{"formula": "Ca2RhCuGa", "sg": "Imm2, orthorhombic", "case": "(0 1 1)-oriented surface, outermost layer Ga, subsurface Rh", "xc": "r2SCAN", "work function φ [eV]": 3.9}